DFT results

| crystal | theory | remark | exchange barrier [eV] | solute's relaxation volume [Å³] | attempt frequency [THz] |
|---|---|---|---|---|---|
| Tl solute in Cu under −0.5 GPa at T = 800 °C | PBEsol | positive pressure is hydrostatic tension | 0.296 | 11.5 | 2.31 |